Measurements on Cu5V2O10 (P21/c) find a density of 5 g/cm³ (stoiberite, synthetic, specific gravity). Calculations on stoiberite (Cu5V2O10) with r2SCAN meta-GGA yield a rigidity modulus of 35.9 GPa, a Young's modulus of elasticity of 89.6 GPa, a negative ratio of transverse to axial strain of 0.25, a ρ of 4.83 g/cc, a hydrostatic bulk modulus of 53.4 GPa and a universal anisotropy index (5G_V/GR + KV/KR − 6) of 1.2.
Calculations on the Zr-Fe compound Zr5Fe (space group C2/m) with r2SCAN meta-GGA yield a rigidity modulus of 39.4 GPa, a Young's modulus of elasticity of 104 GPa, a negative ratio of transverse to axial strain of 0.32, a ρ of 6.72 g/cc, a hydrostatic bulk modulus of 96.2 GPa and a universal anisotropy index (5G_V/GR + KV/KR − 6) of 0.69.
With r2SCAN+rVV10, we obtain for magnesium indium selenide (MgIn5Se8) (space group F-43m) a rigidity modulus of 13.7 GPa, a Young's modulus of elasticity of 38.2 GPa, a negative ratio of transverse to axial strain of 0.39, a ρ of 5.53 g/cc, a hydrostatic bulk modulus of 58.1 GPa and a universal anisotropy index (5G_V/GR + KV/KR − 6) of 2.6.
With r2SCAN+rVV10, we obtain for barium calcium tin telluride (Ba2CaSnTe4) (space group P2/m) a rigidity modulus of 21.0 GPa, a Young's modulus of elasticity of 53.1 GPa, a negative ratio of transverse to axial strain of 0.26, a ρ of 5.23 g/cc, a hydrostatic bulk modulus of 37.3 GPa and a universal anisotropy index (5G_V/GR + KV/KR − 6) of 1.8.